Crystal	Symmetry	Case	Functional	Lowest optical phonon at the zone centre (negative if imaginary) [cm⁻¹]	Mean electronic relative permittivity	Long-wavelength refractive index (mean over directions)	Birefringence (extraordinary less ordinary index)	experimental value
β-cristobalite silicon(IV) oxide	I-42d, no. 122	+1% (001) biaxial strain	DFT (PBE)	110.2	2.181	1.477	0.000	unstrained SiO2 (quartz, P3121): refractive index = 1.544 (optical frequencies), size of the birefringence = 0.009 (amethyst quartz); unstrained SiO2 (α-quartz, P3121): electronic permittivity = 2.4